DFT results

Formula  Symmetry  Method  Result
C$_{18}$H$_{14}$BrN  #1  r²SCAN+rVV10  n(Br 4p) per atom summed over filled states 5.0; centre of gravity of the occupied Br 4p states with respect to the top of the valence band -2.53 eV
Ba$_3$Pu$_2$MoO$_9$  #7  r²SCAN+U  n(Mo 4d) per atom summed over filled states 3.7; centre of gravity of the occupied Mo 4d states with respect to the top of the valence band -3.69 eV; n(O 2p) per atom summed over filled states 4.9; centre of gravity of the occupied O 2p states with respect to the top of the valence band -3.30 eV
Ag2ZnGeTe4  I-4  r²SCAN+rVV10  n(Ag 4d) per atom summed over filled states 9.9; centre of gravity of the occupied Ag 4d states with respect to the top of the valence band -4.07 eV; n(Zn 3d) per atom summed over filled states 10; centre of gravity of the occupied Zn 3d states with respect to the top of the valence band -7.28 eV; n(Ge 4s) per atom summed over filled states 1.4; centre of gravity of the occupied Ge 4s states with respect to the top of the valence band -9.70 eV
Rb$_2$BaCdBr$_6$  #14  r²SCAN+rVV10  n(Br 4p) per atom summed over filled states 5.7; centre of gravity of the occupied Br 4p states with respect to the top of the valence band -0.72 eV
NiRhPt$_6$  #123  DFT (r2SCAN)  n(Ni 3d) per atom summed over filled states 8.7; centroid of the occupied Ni 3d PDOS (E$_F$ = 0) -2.02 eV; n(Rh 4d) per atom summed over filled states 8.2; centroid of the occupied Rh 4d PDOS (E$_F$ = 0) -2.78 eV; n(Pt 5d) per atom summed over filled states 8.9; centroid of the occupied Pt 5d PDOS (E$_F$ = 0) -3.63 eV
Ba$_2$CaAu$_4$Sn$_3$  #115  DFT (r2SCAN)  n(Ba 5p) per atom summed over filled states 6.0; centroid of the occupied Ba 5p PDOS (E$_F$ = 0) -13.88 eV; n(Au 5d) per atom summed over filled states 9.7; centroid of the occupied Au 5d PDOS (E$_F$ = 0) -4.80 eV; n(Sn 5s) per atom summed over filled states 1.7; centroid of the occupied Sn 5s PDOS (E$_F$ = 0) -7.32 eV
TlMnPuBr6  P-31c  r²SCAN+U  n(Pu 5f) per atom summed over filled states 5.2; centre of gravity of the occupied Pu 5f states with respect to the top of the valence band -0.57 eV; n(Br 4p) per atom summed over filled states 5.4; centre of gravity of the occupied Br 4p states with respect to the top of the valence band -2.04 eV
Y$_2$NiGa  #123  DFT (r2SCAN)  n(Y 4d) per atom summed over filled states 2.2; centroid of the occupied Y 4d PDOS (E$_F$ = 0) -2.07 eV; n(Ni 3d) per atom summed over filled states 8.9; centroid of the occupied Ni 3d PDOS (E$_F$ = 0) -1.80 eV; n(Ga 4s) per atom summed over filled states 1.2; centroid of the occupied Ga 4s PDOS (E$_F$ = 0) -6.35 eV
Y$_3$IrGe$_3$  #12  DFT (r2SCAN)  n(Y 4d) per atom summed over filled states 2.1; centroid of the occupied Y 4d PDOS (E$_F$ = 0) -2.32 eV; n(Ir 5d) per atom summed over filled states 8.1; centroid of the occupied Ir 5d PDOS (E$_F$ = 0) -2.86 eV; n(Ge 4s) per atom summed over filled states 1.3; centroid of the occupied Ge 4s PDOS (E$_F$ = 0) -8.98 eV
C$_6$H$_7$ClCoN$_2$O$_3$  #14  r²SCAN+rVV10  n(Co 3d) per atom summed over filled states 7.2; centre of gravity of the occupied Co 3d states with respect to the top of the valence band -1.94 eV; n(C 2p) per atom summed over filled states 2.4; centre of gravity of the occupied C 2p states with respect to the top of the valence band -6.19 eV; n(O 2p) per atom summed over filled states 4.7; centre of gravity of the occupied O 2p states with respect to the top of the valence band -4.63 eV
V$_3$Rh$_3$Pd$_2$  #47  DFT (r2SCAN)  n(V 3d) per atom summed over filled states 3.8; centroid of the occupied V 3d PDOS (E$_F$ = 0) -2.04 eV; n(Rh 4d) per atom summed over filled states 8.3; centroid of the occupied Rh 4d PDOS (E$_F$ = 0) -3.01 eV; n(Pd 4d) per atom summed over filled states 9.1; centroid of the occupied Pd 4d PDOS (E$_F$ = 0) -3.97 eV
Cs$_2$K$_3$H$_5$  #12  r²SCAN+rVV10  n(Cs 5p) per atom summed over filled states 6.0; centre of gravity of the occupied Cs 5p states with respect to the top of the valence band -8.11 eV; n(K 3p) per atom summed over filled states 6.0; centre of gravity of the occupied K 3p states with respect to the top of the valence band -13.10 eV; n(H 1s) per atom summed over filled states 1.6; centre of gravity of the occupied H 1s states with respect to the top of the valence band -0.47 eV
Y$_3$ScAg$_4$  #123  DFT (r2SCAN)  n(Y 4d) per atom summed over filled states 2.2; centroid of the occupied Y 4d PDOS (E$_F$ = 0) -1.90 eV; n(Sc 3d) per atom summed over filled states 1.8; centroid of the occupied Sc 3d PDOS (E$_F$ = 0) -1.67 eV; n(Ag 4d) per atom summed over filled states 9.7; centroid of the occupied Ag 4d PDOS (E$_F$ = 0) -5.25 eV
Ti$_5$Mn$_2$Ga  #139  DFT (r2SCAN)  n(Ga 4p) per atom summed over filled states 2.9; centroid of the occupied Ga 4p PDOS (E$_F$ = 0) -2.43 eV
C$_{14}$H$_{10}$N$_4$  #2  r²SCAN+rVV10  n(C 2p) per atom summed over filled states 2.8; centre of gravity of the occupied C 2p states with respect to the top of the valence band -4.99 eV; n(H 1s) per atom summed over filled states 0.7; centre of gravity of the occupied H 1s states with respect to the top of the valence band -6.05 eV; n(N 2p) per atom summed over filled states 3.3; centre of gravity of the occupied N 2p states with respect to the top of the valence band -3.75 eV
TiTa6C3S6  C2/m  DFT (r2SCAN)  n(Ti 3d) per atom summed over filled states 2.8; centroid of the occupied Ti 3d PDOS (E$_F$ = 0) -2.39 eV; n(Ta 5d) per atom summed over filled states 3.8; n(C 2p) per atom summed over filled states 3.4; centroid of the occupied C 2p PDOS (E$_F$ = 0) -5.24 eV; n(S 3p) per atom summed over filled states 4.5
CaNb4O11  P6322  DFT (r2SCAN)  n(Nb 4d) per atom summed over filled states 2.4; centre of gravity of the occupied Nb 4d states with respect to the top of the valence band -3.72 eV; n(O 2p) per atom summed over filled states 4.9; centre of gravity of the occupied O 2p states with respect to the top of the valence band -2.26 eV
ScAgGe  #189  DFT (r2SCAN)  n(Ge 4p) per atom summed over filled states 3.5; centroid of the occupied Ge 4p PDOS (E$_F$ = 0) -2.96 eV
Sr$_3$MgPd$_8$  #160  DFT (r2SCAN)  n(Pd 4d) per atom summed over filled states 9.5; centroid of the occupied Pd 4d PDOS (E$_F$ = 0) -2.60 eV
Ba$_2$Cd$_2$O$_2$SeS  #156  r²SCAN+rVV10  n(Se 4p) per atom summed over filled states 5.3; centre of gravity of the occupied Se 4p states with respect to the top of the valence band -1.58 eV; n(S 3p) per atom summed over filled states 5.3; centre of gravity of the occupied S 3p states with respect to the top of the valence band -1.89 eV
Cs2ZnBiH  P21/m  r²SCAN+rVV10  n(Cs 5p) per atom summed over filled states 6.0; centre of gravity of the occupied Cs 5p states with respect to the top of the valence band -9.49 eV; n(Zn 3d) per atom summed over filled states 10; centre of gravity of the occupied Zn 3d states with respect to the top of the valence band -6.87 eV; n(Bi 6s) per atom summed over filled states 1.8; centre of gravity of the occupied Bi 6s states with respect to the top of the valence band -9.79 eV
Y$_3$Mg$_3$PdAg$_2$  #189  DFT (r2SCAN)  n(Y 4d) per atom summed over filled states 2.2; centroid of the occupied Y 4d PDOS (E$_F$ = 0) -1.65 eV; n(Pd 4d) per atom summed over filled states 9.5; centroid of the occupied Pd 4d PDOS (E$_F$ = 0) -3.29 eV; n(Ag 4d) per atom summed over filled states 9.7; centroid of the occupied Ag 4d PDOS (E$_F$ = 0) -5.41 eV
Sr$_2$Zn$_5$Si  #63  DFT (r2SCAN)  n(Zn 3d) per atom summed over filled states 10; centroid of the occupied Zn 3d PDOS (E$_F$ = 0) -7.35 eV; n(Si 3p) per atom summed over filled states 4.1; centroid of the occupied Si 3p PDOS (E$_F$ = 0) -1.90 eV
Cs$_6$CrAs$_4$  #186  r²SCAN+rVV10  n(As 4p) per atom summed over filled states 4.3; centre of gravity of the occupied As 4p states with respect to the top of the valence band -1.61 eV
ZnCoPu$_2$O$_8$  #65  r²SCAN+U  n(Pu 5f) per atom summed over filled states 4.7; centre of gravity of the occupied Pu 5f states with respect to the top of the valence band -2.12 eV; n(O 2p) per atom summed over filled states 4.6; centre of gravity of the occupied O 2p states with respect to the top of the valence band -3.04 eV
NiInGa$_2$  #63  DFT (r2SCAN)  n(Ni 3d) per atom summed over filled states 8.9; centroid of the occupied Ni 3d PDOS (E$_F$ = 0) -2.28 eV; n(In 5s) per atom summed over filled states 1.1; centroid of the occupied In 5s PDOS (E$_F$ = 0) -5.28 eV; n(In 5p) per atom summed over filled states 1.8; centroid of the occupied In 5p PDOS (E$_F$ = 0) -4.57 eV
La2RhGe3  Fmmm  DFT (r2SCAN)  n(La 5d) per atom summed over filled states 2.0; centroid of the occupied La 5d PDOS (E$_F$ = 0) -2.43 eV; n(La 4f) per atom summed over filled states 0.2; centroid of the occupied La 4f PDOS (E$_F$ = 0) -1.65 eV; n(Rh 4d) per atom summed over filled states 8.4; centroid of the occupied Rh 4d PDOS (E$_F$ = 0) -2.34 eV
VCr3Al  Cm  DFT (r2SCAN)  n(V 3d) per atom summed over filled states 3.9; centroid of the occupied V 3d PDOS (E$_F$ = 0) -1.46 eV; n(Cr 3d) per atom summed over filled states 5.1; centroid of the occupied Cr 3d PDOS (E$_F$ = 0) -1.90 eV; n(Al 3p) per atom summed over filled states 2.5; centroid of the occupied Al 3p PDOS (E$_F$ = 0) -2.88 eV
C$_{16}$H$_{18}$AuCl$_2$NO$_2$  #2  r²SCAN+rVV10  n(N 2p) per atom summed over filled states 3.6; centre of gravity of the occupied N 2p states with respect to the top of the valence band -5.10 eV; n(H 1s) per atom summed over filled states 0.7; centre of gravity of the occupied H 1s states with respect to the top of the valence band -5.63 eV; n(Au 5d) per atom summed over filled states 9.1; centre of gravity of the occupied Au 5d states with respect to the top of the valence band -3.30 eV
GeI3Br  Pmn21  r²SCAN+rVV10  n(Ge 4s) per atom summed over filled states 1.3; centre of gravity of the occupied Ge 4s states with respect to the top of the valence band -9.42 eV; n(Ge 4p) per atom summed over filled states 2.2; n(I 5p) per atom summed over filled states 5.1; centre of gravity of the occupied I 5p states with respect to the top of the valence band -1.51 eV; n(Br 4p) per atom summed over filled states 5.2
BaZn  P63/mmc  r²SCAN+rVV10  n(Ba 5p) per atom summed over filled states 6.0; centroid of the occupied Ba 5p PDOS (E$_F$ = 0) -14.46 eV; n(Zn 3d) per atom summed over filled states 10; centroid of the occupied Zn 3d PDOS (E$_F$ = 0) -7.42 eV
Sr$_2$Pd$_2$Si  #43  DFT (r2SCAN)  n(Pd 4d) per atom summed over filled states 9.5; centroid of the occupied Pd 4d PDOS (E$_F$ = 0) -3.45 eV; n(Si 3p) per atom summed over filled states 3.5; centroid of the occupied Si 3p PDOS (E$_F$ = 0) -2.73 eV